{"formula": "Ca2MgNi9", "sg": "R-3m", "xc": "r²SCAN", "Ca 3d projected DOS at the Fermi level (states/eV per Ca atom)": 0.18, "Ni 3d projected DOS at the Fermi level (states/eV per Ni atom)": 0.76}
{"formula": "Ca₂Ni₄Ge₃P", "sg": "#115", "xc": "r²SCAN", "Ca 3d projected DOS at the Fermi level (states/eV per Ca atom)": 0.32, "Ni 3d projected DOS at the Fermi level (states/eV per Ni atom)": 0.58, "Ge 4s projected DOS at the Fermi level (states/eV per Ge atom)": 0.052, "Ge 4p projected DOS at the Fermi level (states/eV per Ge atom)": 0.44, "P 3p projected DOS at the Fermi level (states/eV per P atom)": 0.24}
{"formula": "Ca₂MgAu₃Ge₄", "sg": "#115", "xc": "r²SCAN", "Ca 3d projected DOS at the Fermi level (states/eV per Ca atom)": 0.19, "Au 5d projected DOS at the Fermi level (states/eV per Au atom)": 0.12, "Ge 4s projected DOS at the Fermi level (states/eV per Ge atom)": 0.047, "Ge 4p projected DOS at the Fermi level (states/eV per Ge atom)": 0.45}
{"formula": "Pt₂In₂Ga", "sg": "#71", "xc": "r²SCAN", "Pt 5d projected DOS at the Fermi level (states/eV per Pt atom)": 0.20, "In 5s projected DOS at the Fermi level (states/eV per In atom)": 0.071, "In 5p projected DOS at the Fermi level (states/eV per In atom)": 0.23, "Ga 4s projected DOS at the Fermi level (states/eV per Ga atom)": 0.064, "Ga 4p projected DOS at the Fermi level (states/eV per Ga atom)": 0.20}
{"formula": "Mo₄Fe₂Si₅", "sg": "#72", "xc": "r²SCAN", "Mo 4d projected DOS at the Fermi level (states/eV per Mo atom)": 1.16, "Fe 3d projected DOS at the Fermi level (states/eV per Fe atom)": 0.92, "Si 3p projected DOS at the Fermi level (states/eV per Si atom)": 0.092}
{"formula": "ScNi₅Al₂", "sg": "#139", "xc": "r²SCAN", "Sc 3d projected DOS at the Fermi level (states/eV per Sc atom)": 0.16, "Ni 3d projected DOS at the Fermi level (states/eV per Ni atom)": 0.36, "Al 3p projected DOS at the Fermi level (states/eV per Al atom)": 0.20}
{"formula": "SrCuSn4", "sg": "P21/m", "xc": "r²SCAN", "Sr 4d projected DOS at the Fermi level (states/eV per Sr atom)": 0.28, "Cu 3d projected DOS at the Fermi level (states/eV per Cu atom)": 0.098, "Sn 5s projected DOS at the Fermi level (states/eV per Sn atom)": 0.065, "Sn 5p projected DOS at the Fermi level (states/eV per Sn atom)": 0.45}
{"formula": "CaY2Ag", "sg": "P4mm", "xc": "r²SCAN", "Ca 3d projected DOS at the Fermi level (states/eV per Ca atom)": 0.39, "Y 4d projected DOS at the Fermi level (states/eV per Y atom)": 0.51, "Ag 4d projected DOS at the Fermi level (states/eV per Ag atom)": 0.029}
{"formula": "Mg₃Ga₄Al₄", "sg": "#71", "xc": "r²SCAN", "Ga 4s projected DOS at the Fermi level (states/eV per Ga atom)": 0.070, "Ga 4p projected DOS at the Fermi level (states/eV per Ga atom)": 0.35, "Al 3p projected DOS at the Fermi level (states/eV per Al atom)": 0.20}
{"formula": "Co₅ZnGe₃", "sg": "#193", "xc": "r²SCAN", "Co 3d projected DOS at the Fermi level (states/eV per Co atom)": 0.63, "Zn 3d projected DOS at the Fermi level (states/eV per Zn atom)": 0.004, "Ge 4s projected DOS at the Fermi level (states/eV per Ge atom)": 0.021, "Ge 4p projected DOS at the Fermi level (states/eV per Ge atom)": 0.14}
{"formula": "Mg₂Ag₃Zn", "sg": "#65", "xc": "r²SCAN", "Ag 4d projected DOS at the Fermi level (states/eV per Ag atom)": 0.026, "Zn 3d projected DOS at the Fermi level (states/eV per Zn atom)": 0.004}
{"formula": "nickel trialuminide", "sg": "#63", "xc": "r²SCAN", "Ni 3d projected DOS at the Fermi level (states/eV per Ni atom)": 0.28, "Al 3p projected DOS at the Fermi level (states/eV per Al atom)": 0.20}